## missing gallium atom with added H near the interface of amorphous HfO2 on amorphous InGa3Zn2O8, 3.0 Å into the amorphous InGa3Zn2O8 from interface 1
HISS results
remark: one site in one model; the passivant doesn't stay bonded at the defect; the defect moves or rebonds away from this site; includes a wider rearrangement of the stack; its depth differs with its charge; the same calculation in HSE06 missed its lab check
transition level above valence band of amorphous InGa3Zn2O8 (+3/+1): 1.56 eV

## near-interfacial V_O in an amorphous Al2O3/InGa3Zn2O8 bilayer, both layers amorphous, 5.0 Å into the amorphous InGa3Zn2O8 from interface 1, at a site bonded to 2 Ga + 2 Zn
HISS results
remark: one site in one model; the glass itself may hold the carrier; includes a wider rearrangement of the stack; not converged with the cell's size; a lower structure may be missing; the same calculation in HSE06 missed its lab check
transition level above valence band of amorphous InGa3Zn2O8 (+2/0): 3.16 eV